{"formula": "FePd3", "sg": "I4/mmm", "xc": "DFT-r2SCAN", "saturation magnetisation μ_0M_s [T]": 0.84, "spin polarisation at the Fermi level [%]": -33, "measured": "FePd3 (Cu3Au type, Pm-3m): saturation moment per atom = 1.06 μB (300 K)"}
{"formula": "EuMo(PO4)2", "sg": "P-1", "xc": "r2SCAN+U", "saturation magnetisation μ_0M_s [T]": 0.68, "spin polarisation at the Fermi level [%]": 100}